Simulation summary

Compound  Case  Functional  Remark  Result
neutral aqueous hydrolysis of Ge(SiH3)(OH)2–SiH3 (a cluster mimicking SiGe) at the Ge–Si bond  in neat water with 3 additional explicit waters, associative route  r²SCAN-D4/SMD//B3LYP-D4  this method missed its lab check; ωB97M-V's barriers for Ge and SiGe are far above those from measured etch rates  Gibbs free energy barrier at 25 °C (largest rise from the reactants or any preceding minimum) 147.4 kJ mol⁻¹; per-bond log10 TST rate (rate in s⁻¹) in water alone at T = 25 °C -13.0
gaseous BMe3(NH3)  name: amminetrimethylboron  ωB97M-V without VV10//ωB97X-D3(BJ)  not checked against measurements  rotationally averaged electronic polarisability in the static limit 10.3 Å3